beta-Ge3N4 (P63/m), (0001) surface, 4.6 Å film | GGA-PBEsol | ionisation energy: 6.14 eV
ordered In₀.₅Ga₀.₅Se (R3m), freestanding sheet, 2-layer stack | GGA-PBEsol (remark: doubtful) | ionisation energy: 5.77 eV
NaBiS₂ (sodium bismuth sulfide) (R3̄m), (112̄0) surface, 4.0 Å thin film | LDA | ionisation energy: 4.86 eV
(112̄0) AlAsGaN surface (R3m), 3.5 Å thin film | GGA-PBE | ionisation energy: 5.43 eV
3R-molybdenum diselenide (R3m), freestanding sheet, 3-layer stack | rev-vdW-DF2 (remark: doubtful) | ionisation energy: 5.19 eV
(010) ordered Sn₀.₅Ge₀.₅O₂ surface (P2₁/c), 7.0 Å thin film | HSE06@PBE | ionisation energy: 9.35 eV
2H-SnS2 (P-3m1), sheet, 2 layers | HSE03 | ionisation energy: 7.19 eV; vs lab value: SnS2 (P-3m1): ionisation energy = 6.44 eV (single crystal, 300 K, slight surface contamination, possible band bending, XPS)
SnO (tin monoxide) (Pmn2₁), freestanding sheet, 1-layer | r2SCAN+rVV10 | ionisation energy: 5.72 eV; vs lab value: SnO (P4/nmm): ionisation energy = 4.65 eV (film, p-type, measured in air, photoelectron spectroscopy in air)
hafnium tin oxide (HfSnO₄) (P2₁/m), (010) surface, 6.9 Å thin film | HSE06@PBE | ionisation energy: 8.07 eV
4H-ZnS (P63mc), (11-20) surface, 9.6 Å film | HSE06@PBE | ionisation energy: 6.97 eV; vs lab value: ZnS (phase not stated): ionisation energy = 7.6 eV
WTe2, sheet | HSE | ionisation energy: 4.99 eV
(112̄0) CGe₂Si₃ surface (P3m1), 3.6 Å thin film | GGA-PBE | ionisation energy: 4.78 eV